Simulation summary

| Crystal | Case | Method | Remark | Result |
|---|---|---|---|---|
| Fd-3m MgCu2(111) on P-3m1 ZrSe2(0001) | - | r²SCAN+rVV10 with HSE06 band edges | this method failed a lab check: a barrier's change between two metals on one substrate | Schottky barrier to the conduction band 0.13 eV; Schottky barrier to the valence band 0.71 eV |
| WSi₂N₄/Sb₂Te₂Se van der Waals heterostructure | - | HSE06 with r²SCAN's spin-orbit shift | - | calculated Eg(bottom layer) 0.762 eV; calculated Eg(top layer) 2.730 eV |
| Pm-3m ScRh3(110) on R-3m SnSb2Te4(0001) | - | r²SCAN+rVV10 with HSE06 band edges | this method failed a lab check: a barrier's change between two metals on one substrate | Schottky barrier to the conduction band 0.01 eV; Schottky barrier to the valence band 0.20 eV |
| MoSi₂(110)/Si(001) junction with Ti replacing Mo at the interface | areal density 1.12 × 10¹⁴ cm⁻² | r2SCAN | another sort of site lies lower; an idealized interface; this method failed its lab check | Schottky barrier height for electrons 0.57 eV; valence-band Schottky barrier 0.21 eV |
| amorphous Be₀.₉Ca₀.₁O/4H-SiC interface | - | r²SCAN with hybrid band edges | a learned potential made the glass | hole barrier height 2.942 eV |
| WSi₂N₄/GeSe van der Waals heterostructure | - | r²SCAN+rVV10 | - | interlayer binding energy per unit area 19.06 meV/Å^2; vertical distance between the layers 3.321 Å; dipole-induced potential step at the interface -0.205 eV |
| F-43m YPtSb(110) on P42/mnm SnO2(100) | - | r²SCAN+rVV10 | - | interfacial work of separation 1.67 J m-2; shortest interatomic distance across the interface 2.05 Å; interfacial dipole shift -2.16 eV |
| Pm-3m MgAu(110) on Ia-3 Y2O3(110) | - | r²SCAN+rVV10 | this method failed a lab check: work of separation | interfacial work of separation 1.16 J m-2 |
| (010)-oriented NiGe contact on (001)-oriented germanium, with carbon substituted for germanium at the interface | areal density 1.55 × 10¹⁴ cm⁻² | r2SCAN | the Fermi level reaches a band edge; an idealized interface; this method failed its lab check | Schottky barrier height for electrons 0.35 eV; valence-band Schottky barrier 0.01 eV |
| Im-3m Nb(110) on Pm-3n V3Sb(110) | - | r²SCAN+rVV10 | - | interfacial work of separation 4.63 J m-2; shortest interatomic distance across the interface 2.32 Å; contact potential across the interface 0.89 eV |
| F4̄3m AlAs(100)/P4/nmm NdOCl(001) junction | - | r²SCAN+rVV10 with HSE06 band edges | 4f levels left out | valence-band edge of the film above that of the substrate 3.20 eV; conduction-band edge of the film above that of the substrate -0.76 eV |
| Cm AlGa₃N₄(010) [wurtzite (11-20)]/C222₁ Y₃TaO₇(010) junction | - | r²SCAN+rVV10 with HSE06 band edges | - | valence-band edge of the film above that of the substrate 0.33 eV; conduction-band edge of the film above that of the substrate -1.00 eV |
| Fd-3m LiZn(110) on F-43m CuI(110) | - | r²SCAN+rVV10 with HSE06 band edges | this method failed a lab check: a barrier's change between two metals on one substrate | Schottky barrier to the conduction band 1.36 eV; Schottky barrier to the valence band 1.20 eV |
| PtSSe on Mo0.25W0.75Te2 | - | r²SCAN+rVV10 with HSE06 band edges | this method failed a lab check: barrier for holes | valence-band edge of the bottom layer above that of the top layer 1.150 eV |
| Fd3̄m ScNi₂(100) on top of P4₂/mnm RuO₂(110) | - | r²SCAN+rVV10 | - | interfacial work of separation 4.71 J m-2; shortest interatomic distance across the interface 1.84 Å; contact potential across the interface -2.22 eV |
| PtGa2 on α-Ga2O3(0001) | - | r²SCAN with HSE06 band edges | this method failed its lab check | Schottky barrier to the conduction band 1.26 eV; Schottky barrier to the valence band 3.37 eV |
| Pnma Cr3C2(001) on F-43m AlSb(100) | - | r²SCAN+rVV10 | - | shortest interatomic distance across the interface 2.15 Å; interfacial dipole shift 0.35 eV |
| F4̄3m CdSe(110)/F4̄3m CdS(110) junction | - | r²SCAN+rVV10 with dielectric-dependent hybrid r²SCAN band edges | - | valence-band edge of the film above that of the substrate 0.67 eV |
| F4̄3m CdSe(110) on top of Fm3̄m Cs₂TeCl₆(110) | - | r²SCAN+rVV10 | - | interfacial work of separation 0.13 J m-2; shortest interatomic distance across the interface 2.79 Å; interfacial dipole shift 0.65 eV |
| largely disordered CaW on top of amorphous HfO₂, with 4.5 O/nm² at the interface | - | r2SCAN | a learned potential made the glass; this method failed its lab check | metal gate effective work function 3.246 eV |
| largely disordered Tl₃Ti on top of amorphous Al₂O₃ | - | r2SCAN | a learned potential made the glass; this method failed its lab check | metal gate effective work function 3.740 eV |
| InAs₀.₆₈₇₅P₀.₃₁₂₅/CdS₀.₆₈₇₅Se₀.₃₁₂₅ interface, coherently strained to (110)-oriented InP | - | HSE06+SOC | this method failed a lab check: barrier for electrons | conduction-band edge of the second layer above that of the first layer 0.021 eV |
| single-layer MoSe₂/NbC(100) | - | r²SCAN+rVV10 | - | ideal work of separation (unrelaxed) 0.591 J m-2; vertical distance between the monolayer and the surface 3.108 Å; contact work function 3.730 eV; ΔE_vac on adding the sheet 0.398 eV |
| Pnma Ru₂Si(001) on a P2₁3 RuSi(110) substrate | - | r²SCAN+rVV10 with HSE06 band edges | this method failed a lab check: a barrier's change between two metals on one substrate | Schottky barrier to the conduction band 0.41 eV; Schottky barrier to the valence band 0.28 eV |